Calculated properties

| Compound | Symmetry | lab value | Functional | Formation energy [eV per atom] |
|---|---|---|---|---|
| N7Nb8O9 | Pmm2, orthorhombic | - | r2SCAN meta-GGA | -2.0 |
| Ba4Mn4O28P7Si | P1, triclinic | - | r²SCAN+U | -2.8 |
| Al3Hf2Mn | R-3m, rhombohedral | - | r2SCAN meta-GGA | -0.5 |
| B2NaPd2 | Fddd, orthorhombic | - | r2SCAN meta-GGA | 0.0 |
| Ag24O32P7Pa | I23, cubic | - | r²SCANh | -1.3 |
| CsSe4Ta2 | Pmm2, orthorhombic | - | r2SCAN meta-GGA | -1.1 |
| AgGaMg2Se4 | Pmn21, orthorhombic | - | r²SCAN+rVV10 | -1.0 |
| HoIn2O6Tb | Pmc21, orthorhombic | - | r2SCAN meta-GGA | -2.8 |
| Cu9O4 | R-3m, rhombohedral | - | r2SCAN meta-GGA | -0.3 |
| T′-CuLa2O4 | - | - | r²SCAN+U+rVV10 | -3.0 |
| Cs2O9Zr4 | R-3m, rhombohedral | - | r²SCAN+rVV10 | -3.3 |
| NaLaTi2O6 | R32 | - | r2SCAN meta-GGA | -3.3 |
| GaNb2O5 | P-1, triclinic | - | r2SCAN meta-GGA | -2.4 |
| AlBa2InO5 | P-6m2, hexagonal | - | HSE06 hybrid DFT | -2.6 |
| AlC3FNSi3 | P-3m1, trigonal | - | r²SCAN+rVV10 | -1.0 |
| Cs3Na2P3Sn | Cmce, orthorhombic | - | r²SCAN+rVV10 | -0.6 |
| O5V2 | P4, tetragonal | O5V2 (Pmmn): formation enthalpy = -1551.3 kJ/mol (298 K) | r2SCAN meta-GGA | -2.5 |
| O9Rb6W2 | I4/m, tetragonal | - | r2SCAN meta-GGA | -2.1 |
| Cs3Ge4Pt6Si2 | Fmmm, orthorhombic | - | r2SCAN meta-GGA | -0.5 |
| Nb3S4SiTi | I4/mcm, tetragonal | - | r2SCAN meta-GGA | -1.1 |
| CdLaNbO7Ti | Imma, orthorhombic | - | GGA-PBEsol | -2.8 |
| GeN2Sr | Pbca, orthorhombic | - | r2SCAN meta-GGA | -0.7 |
| Hf4O37SZr16 | P1, triclinic | - | r2SCAN meta-GGA | -3.6 |
| AsTi | P63/mmc, hexagonal | - | r2SCAN meta-GGA | -1.1 |